DFT results

Formula, Space group, Method, Reflectance at 450 nm [%], Reflectance at 550 nm [%], Reflectance at 633 nm [%], Reflectance at 650 nm [%]
orthorhombic AuPtZn2, Pmmm, r2SCAN meta-GGA, 46, 57, 64, 66
orthorhombic Cu2SnTi, Pmmn, r2SCAN meta-GGA, 40, 43, 49, 50
orthorhombic GaNSc4Sn, Cmcm, r2SCAN meta-GGA, 41, 43, 48, 49
cubic Fe4HfSc, F-43m, r2SCAN meta-GGA, 56, 59, 62, 61
orthorhombic GaPtSrZn2, Imm2, r2SCAN meta-GGA, 56, 61, 65, 66
monoclinic CoTi2Zr2, C2/m, r2SCAN meta-GGA, 54, 56, 59, 59
monoclinic Ba3InRh, C2/m, r2SCAN meta-GGA, 46, 47, 46, 47
monoclinic IrSe4Te, C2/m, r2SCAN+rVV10, 51, 53, 53, 53
monoclinic La6S5Sb, C2/m, r2SCAN+rVV10, 26, 15, 17, 24
orthorhombic AsP2Pd3Sr2, Immm, r2SCAN meta-GGA, 37, 35, 41, 41
GaZr2Te4, P2/m, r2SCAN+rVV10, 31, 28, 35, 37
orthorhombic Ga3LaMg5, Cmcm, r2SCAN meta-GGA, 63, 61, 62, 62
orthorhombic BaCa2Ga2Ge2, Immm, r2SCAN meta-GGA, 45, 43, 40, 40
tetragonal Au5InZn4, P4/mmm, r2SCAN meta-GGA, 79, 76, 76, 76
tetragonal As2NbNi4, P42/mnm, r2SCAN meta-GGA, 47, 50, 51, 52
tetragonal Hf2TiZn, P4/mmm, r2SCAN meta-GGA, 50, 48, 48, 48
cubic AgCuSc4, F-43m, r2SCAN meta-GGA, 49, 62, 57, 57
hexagonal CsC8 (cesium graphite), P6/mmm, r2SCAN meta-GGA, 5, 34, 53, 54
FeSi-type GaPt, -, r2SCAN meta-GGA, 51, 54, 46, 47
La2Ir3AgGa4, P-4m2, r2SCAN meta-GGA, 53, 56, 52, 53
rhombohedral Au9BaCa2, R-3m, r2SCAN meta-GGA, 49, 57, 72, 73
monoclinic Al2Pd8Ta, C2/m, r2SCAN meta-GGA, 61, 57, 55, 55
monoclinic AlGa4In, C2/m, r2SCAN meta-GGA, 87, 86, 84, 84
monoclinic BCa2P2Ru2, C2/m, r2SCAN meta-GGA, 41, 37, 39, 38